Computed values

Calculations on the etch step (*Ge)2(*SiH)Ge(OH) + H2O(g) + H2O(g) → (*Ge)2Ge(OH)2 + *SiH2 + H2O(g) (H2O breaking the Ge-Si dimer bond, with a second H2O as the proton's relay) on Si0.5Ge0.5(100)-(2×1), with one H on each dimer atom (1.22 nm² cell) with r²SCAN+rVV10 (remark: one random arrangement of the alloy) yield a bond distance of the new Ge–O bond in the final state of 1.79 Å and a bond distance of the new Si–H bond in the final state of 1.48 Å.
Calculations on a Cl atom (bonded to 3 Rh of the surface) of the adsorbed product of the step MoO2Cl2 → MoO2Cl* + Cl* on bare Rh(111) (coverage 1.01 per nm²) with RPBE ΔSCF on r²SCAN+rVV10 geometries (remark: its lab check passed, but had no case like this; the product may have lower forms) yield a Cl 2p3/2 core-level binding energy relative to E_F (calibrated against one experimental peak) of 198.59 eV.